First-principles data

| compound | symmetry | case | method | remark | isotropic hyperfine parameter a for zirconium-91 [MHz] |
|---|---|---|---|---|---|
| baddeleyite (O<sub>2</sub>Zr) | - | interstitial H atom paired with an interstitial H atom, charge +1, spin 1/2, about C1 symmetry, nucleus: Zr with 7 O at 2.05 to 2.29 Å, 3.32 Å from the atom with the most spin | r2SCAN on HSE06 geometries | hardly checked against measurements for such a metal; this charge is never the stable one; much of the isotropic part may be the PAW potential's error; the isotropic part is numerically unsure by about 3 MHz; the orbital term is left out, and may be large; the isotropic part lacks core polarization; in a test radical the isotropic part was over 25% off the all-electron value | 8.97 |
| HfZrO<sub>4</sub> (hafnium zirconium oxide) | Pc | Cu incorporated on the Hf sublattice, polar orthorhombic phase, Hf and Zr in alternate (001) planes, charge -1, spin 1, about C1 symmetry, nucleus: Zr with 7 O at 2.04 to 2.28 Å, 3.5 Å from the atom with the most spin | DD-PBE0 on HSE06 geometries | hardly checked against measurements for such a metal; the isotropic part is numerically unsure by about 3 MHz; the isotropic part lacks core polarization | -4.08 |